DFT results

crystal  system  functional  remark  result
unsupported 12-cation-layer (011) slab cleaved from ferroelectric o-Hf0.5Zr0.5O2 (Pca21)  polar axis along c, alternating Hf and Zr planes, 3 H2O adsorbed on each surface and 1 H⁺ transferred from the positive to the negative surface per 37 Å² cell  r2SCAN+rVV10  not checked against measurements; some molecules are loosely bound and turn easily; sensitive to the arrangement of H; the k-mesh can miss a band edge  electron affinity of the positive polar surface 1.52 eV
hydroxylated α-cristobalite SiO2(101) (single silanols, 4.9 OH/nm²)  reaction O-Si(SiCl3)Cl(OH)* + H2O → O-Si(SiCl3)(OH)2* + HCl (co-reactant's ligand exchange; following O-H* + Si2Cl6 → O-Si(SiCl3)Cl2* + HCl and then O-Si(SiCl3)Cl2* + H2O → O-Si(SiCl3)Cl(OH)* + HCl; the grafted Si is bonded to one O of the surface; SiCl3 = trichlorosilyl), 1.63 nm² supercell  transition-state theory on HSE06-D3(BJ)//r2SCAN+rVV10 with a ωB97M-V cluster correction  r2SCAN+rVV10 missed its lab check on barriers; a higher saddle may lie on the way; a lower path may exist  base-10 logarithm of the forward reaction rate constant (s⁻¹) from the adsorbed complex at 300 °C 0.6; base-10 logarithm of the forward reaction rate constant (s⁻¹) from the adsorbed complex at 400 °C 2.2